First-principles data

Formula, System, Functional, Remark, Result
Hf0.25Zr0.75O2 (polar orthorhombic Pca2₁) doped with Mg on 3.12% of the cation sublattice and charge-balanced by vacancies on 1.56% of O sites, "σ = 0, Zr24Hf7MgO63 SQS (one configuration), monodomain, direction 1 = longest axis, direction 3 = +P defined from the fluorite structure", PBEsol, not checked against measurements, stiffness tensor element c44 78 GPa; stiffness tensor element c55 77 GPa; stiffness tensor element c66 112 GPa
a single Ir adatom at a B step (with a triangular microfacet) of Os(0001), -, transition-state theory on r²SCAN+rVV10, this method missed its lab check on barriers, terrace diffusion hop rate per path at 25 °C 3.1 s⁻¹; terrace diffusion hop rate per path at 100 °C 780 s⁻¹; terrace diffusion hop rate per path at 250 °C 430000 s⁻¹; terrace diffusion hop rate per path at 400 °C 1.4e+07 s⁻¹